Computed values

Calculations on orthorhombic Hf$_2$TaFe$_4$Ge$_4$ (hafnium tantalum iron germanide) (Immm) with r2SCAN (remark: doubtful) yield a volume of 15.0 Å^3/atom.
With PBEsol, we obtain for orthorhombic GeSnC (Fdd2) a volume of 18.3 Å^3/atom.